Computed values

SiIN(CH3)2/MoSi2(10-11) (hexagonal phase, Si termination) by rev-vdW-DF2 -> net Bader charge of the adsorbate -0.43 e, Δφ on adsorption at 1.07 nm² per adsorbate -0.64 eV, ω_max of the adsorbate (harmonic) 3026 cm-1
splitting of W(CO)2* into co-products W(CO)* and CO* on the (110) face of tungsten by r²SCAN+rVV10//rev-vdW-DF2 (remark: the same calculation in rev-vdW-DF2 missed its lab check) -> transition-state energy relative to the adsorbed reactant 1.29 eV
NdGaO3 (4H), space group P31c, zero stress by r²SCAN+rVV10 (remark: not checked against measurements; the 4H hexagonal cell's phonons weren't tested) -> avg. bond distance for Nd 2.460 Å, effective coordination number (ECN) of neodymium 6.3, avg. bond distance for Ga 1.970 Å, effective coordination number (ECN) of gallium 5.9
elementary step SiHCl2* + * → SiHCl* + Cl* on Ru(0001) by optB88-vdW//rev-vdW-DF2 (remark: not checked against measurements) -> ΔrE for separately adsorbed species -0.58 eV
planar-constrained hexagonal h-Zn0.67Mg0.33O with 8.33% of the cations replaced by Sr, no applied stress, one SQS realization with cell contents Zn28Mg16Sr4O48 by r²SCAN+rVV10 -> effective CN of Zn 4.5, mean bond length of zinc atoms 2.042 Å, effective CN of Mg 4.6, mean bond length of magnesium atoms 2.040 Å, effective CN of Sr 4.9, mean bond length of strontium atoms 2.327 Å
3C-carborundum, Co substituting for C by HSE06 + a hydrogenic model with r²SCAN's band mass (remark: less sure for a partly filled d or f shell; this method missed its lab check) -> donor level (+1/0) above Ev 2.19 eV, donor level (+1/0) below Ec 0.04 eV
the gas-phase ion-pair formation e⁻ + Ni(CO)2(OH2) → Ni(CO)2⁻ + H2O⁺ + e⁻ by ωB97M-V//ωB97X-D3(BJ) (remark: not checked against measurements; the double hybrid and the other functionals disagree) -> 0 K thermochemical limit for the reaction 12.51 eV
β-ZrF4(-111) surface, ligand transfer F* + SiHCl(CH3)2 → Cl* + SiHF(CH3)2, which hands Cl to a top Zr atom (originally bonded to 6 F), 1.80 nm² supercell by r²SCAN+rVV10 (remark: this method missed its lab check on barriers; the barrier may be largely the molecule's release from another site) -> forward activation barrier starting from the adsorbed reactant 0.95 eV, ΔETS (relative to the separated reactants) 0.30 eV, barrier for the reverse step, starting from the adsorbed products 0.86 eV, overall energy barrier, desorption included (largest energy rise from any state to any later state) 0.95 eV
gas-phase reaction [GaCl2(NMe2)]2 → 2 GaCl2(NMe2) by a collision-limit estimate on PBE0-D3(BJ) (remark: not checked against measurements) -> common logarithm of an upper bound on the high-pressure-limit rate constant in s⁻¹ at 200 °C -4.9, common logarithm of an upper bound on the high-pressure-limit rate constant in s⁻¹ at 300 °C -0.5, common logarithm of an upper bound on the high-pressure-limit rate constant in s⁻¹ at 400 °C 2.6
amorphous Ga2O3, O atom (neighbours Ga at 1.87 Å (which has 4 O), Ga at 1.88 Å (5 O), Ga at 1.89 Å (4 O); 2.4 Å from the defect) at an O vacancy (charge 0; the missing O was bonded to 4 Ga; nearest metals Ga at 1.5 Å, Ga at 1.8 Å, Ga at 2.3 Å, Ga at 2.3 Å and Ga at 3.4 Å), 1 eV broadening, energy scale calibrated to ZnO's measured peak by LAK with a full core hole on r²SCAN geometries (remark: not checked against measurements; a learned potential made the glass) -> peak absorption cross section at the oxygen K edge (1st peak out of 3) 1.33 Mb, X-ray absorption cross-section σ at the 2nd of 3 O K-edge peaks 0.92 Mb, absolute height of the 3rd of 3 oxygen K-edge absorption peaks 0.54 Mb
amorphous In-Ga oxide (In:Ga = 3:1), O atom (bonded to 1 In and 2 Ga at 1.86 to 2.25 Å), defect-free, quenched sample 2 by r²SCAN with semicore states (remark: such values missed their lab check; a learned potential made the glass) -> C_Q(¹⁷O) 4.19 MHz
isolated system of one neutral phosphorus atom and one neutral technetium atom, lowest of the calculated electronic states by scalar-relativistic r²SCAN -> E(HOMO) at a distance of 0.5 Å -4.15 eV, E(HOMO) at a distance of 0.6 Å -4.28 eV, E(HOMO) at a distance of 0.7 Å -4.55 eV, E(HOMO) at a distance of 0.8 Å -4.34 eV, E(HOMO) at a distance of 0.9 Å -4.03 eV, E(HOMO) at a distance of 1 Å -3.88 eV
amorphous indium gallium zinc oxide with an atomic ratio of In:Ga:Zn = 1:1:2, O atom (bonded to 1 In, 1 Ga and 2 Zn; 3.87 Å from the defect) at interstitial H (charge -1; as H on metal; nearest metals Zn at 1.7 Å, In at 1.9 Å, Zn at 2.7 Å, Ga at 2.9 Å and Zn at 3.4 Å) by DFT (r2SCAN) (remark: not checked against measurements; a learned potential made the glass; usually not the lowest form at this charge; includes a lasting rearrangement of the glass; without the cell's charged background, about 0.2 eV higher per unit of positive charge; with the core hole its sign may differ) -> O 1s XPS binding energy shift (initial-state approximation) referenced to the mean of all O sites in the defect-free film -0.16 eV, defect-induced initial-state shift in the O 1s binding energy of the same atom 0.09 eV
the reaction ScCp2Cl* + Al(CH3)2Cl* → ScCp2* + Al(CH3)2Cl2* on Al/Sc-terminated Al3Sc(111) by optB88-vdW//rev-vdW-DF2 (remark: this method puts whole depositions too far uphill) -> ΔrE for separately adsorbed species 0.42 eV
gaseous PH2(NEtMe)⁺, doublet, cation of: (ethylmethylamino)phosphine by ωB97X-D3(BJ) -> net atomic charge of phosphorus in the Hirshfeld scheme 0.38 e, partial charge (Hirshfeld) per terminal H on the central P 0.06 e, NMeEt ligand charge (Hirshfeld) 0.49 e, Hirshfeld ρs(P) 0.35, integrated spin density per monoatomic H ligand of the central P (Hirshfeld partitioning) 0.04, NEtMe spin population (Hirshfeld) 0.56
non-crystalline In-Zn oxide of metal composition In:Zn = 1:5, Zn atom (bonded to 4 O; 3.92 Å from the defect) at an O vacancy (charge +2; the missing O was bonded to 4 Zn; nearest metals Zn at 2.1 Å, Zn at 2.5 Å, Zn at 2.6 Å, Zn at 2.7 Å and Zn at 3.7 Å) by LAK on r²SCAN geometries (remark: such values missed their lab check; a learned potential made the glass; includes a lasting rearrangement of the glass) -> ⁶⁷Zn NMR quadrupolar coupling parameter C_Q -20.1 MHz